| Formula | Symmetry | Case | Method | Result |
|---|---|---|---|---|
| Ga6PSb5 | Pm | neutral Ga vacancy (site 2 of 6), 24-atom cell | r²SCAN | mean outward shift of the defect site's first shell of neighbours -0.110 Å; largest shift of a host atom 0.354 Å |
| Cs3KTe2Cl8I4 | P-4m2 | - | RS-DDH | computed band gap 3.32 eV |